Simulation summary

| crystal | symmetry | measured | functional | result |
|---|---|---|---|---|
| Pt | Im-3m | Pt (Fm-3m): cohesive energy = 5.6 eV per atom (heat of sublimation) | r²SCAN | DOS at EF with SOC 0.92 per eV per atom; E_coh with spin-orbit coupling 5.04 eV per atom |
| LaAu9Zn3 | C2/m, #12 | - | r²SCAN | DOS at EF with SOC 0.34 per eV per atom |
| SrPtIn2 | Cmcm, #63 | - | r²SCAN | DOS at EF with SOC 0.40 per eV per atom |
| AuSnTe | Pca21, #29 | - | r2SCAN+rVV10 | DOS at EF with SOC 0.46 per eV per atom |
| WMo | P4/nmm | - | r²SCAN | DOS at EF with SOC 0.47 per eV per atom |
| HfTi2Ni2Pd2As4 | Pm, #6 | - | r²SCAN | DOS at EF with SOC 0.16 per eV per atom |
| YMgHg2 | Fm-3m | - | r²SCAN | DOS at EF with SOC 0.31 per eV per atom |
| Sr2AgZn3Sn4 | P-4m2, #115 | - | r²SCAN | DOS at EF with SOC 0.30 per eV per atom |
| Au5Ga | P21/m | - | r²SCAN | DOS at EF with SOC 0.26 per eV per atom |
| V5Au | Cmmm, #65 | - | r²SCAN | DOS at EF with SOC 0.79 per eV per atom |
| Ti6Fe5Pt | Cmmm | - | r²SCAN | DOS at EF with SOC 0.62 per eV per atom; E_coh with spin-orbit coupling 5.03 eV per atom |
| ZrTa6Sn6 | P6/mmm, #191 | - | r²SCAN | DOS at EF with SOC 0.30 per eV per atom |
| Y2ScPtAu2In3 | Amm2, #38 | - | r²SCAN | DOS at EF with SOC 0.45 per eV per atom |
| Fe2NbTe3 | P21/m, #11 | - | r2SCAN+rVV10 | DOS at EF with SOC 0.21 per eV per atom |
| Hf2TaIn | P4/mmm, #123 | - | r²SCAN | DOS at EF with SOC 0.80 per eV per atom |
| Y6AuP2Se3 | C2/m, #12 | - | r²SCAN | DOS at EF with SOC 0.41 per eV per atom |
| Sc3RhPdPtGa3 | P-6 | - | r²SCAN | DOS at EF with SOC 0.65 per eV per atom |
| YbFe4Ge2 | P42/mnm, #136 | - | r²SCAN | DOS at EF with SOC 1.07 per eV per atom |
| LaCu2Sb2 | Cmcm, #63 | - | r²SCAN | DOS at EF with SOC 0.25 per eV per atom |
| AmOBr3 | C2/m, #12 | - | r2SCAN+rVV10 | DOS at EF with SOC 0.60 per eV per atom |
| Cu3Au4Al | I4/mmm, #139 | - | r²SCAN | DOS at EF with SOC 0.29 per eV per atom |
| Ta2NiAl | P4mm | - | r²SCAN | DOS at EF with SOC 0.58 per eV per atom; E_coh with spin-orbit coupling 6.09 eV per atom |
| Sc5PTe5 | C2/m, #12 | - | r2SCAN+rVV10 | DOS at EF with SOC 0.45 per eV per atom |
| Ta2Co2In | P4/mbm, #127 | - | r²SCAN | DOS at EF with SOC 0.29 per eV per atom |
| Y5AgTe4 | I4/m, #87 | - | r2SCAN+rVV10 | DOS at EF with SOC 0.33 per eV per atom |
| CaScAu2Si2 | P-6m2 | - | r²SCAN | DOS at EF with SOC 0.42 per eV per atom |
| LaRh6GeSb3 | P-6m2, #187 | - | r²SCAN | DOS at EF with SOC 0.55 per eV per atom |
| Sr5Pt2Au | I4/mcm, #140 | - | r²SCAN | DOS at EF with SOC 0.56 per eV per atom |
| Sc6Pb5 | Ibam, #72 | - | r²SCAN | DOS at EF with SOC 0.61 per eV per atom |
| Tl2PtS2 | Pbam, #55 | - | r²SCAN | DOS at EF with SOC 0.016 per eV per atom |
| Sc6CuSn2 | P-62m, #189 | - | r²SCAN | DOS at EF with SOC 0.64 per eV per atom |
| Zr2TiNiIr2Al3 | Amm2 | - | r²SCAN | DOS at EF with SOC 0.30 per eV per atom; E_coh with spin-orbit coupling 5.74 eV per atom |